Simulation summary

The band of the rock of CH3 bonded to Si (mixed with the antisymmetric Si-C stretch of CH3 bonded to Si; the 2nd highest in wavenumber of 3 such; 6 modes per cell) on amorphous SiO2 slab terminated with 2.1 O-Si(CH3)3 and 2.1 OH per nm² of surface (cell area 1.5 nm²) was studied in r2SCAN+rVV10 (remark: one small patch, and a learned potential made the glass), where its share of the named motion in the band equals 60 %.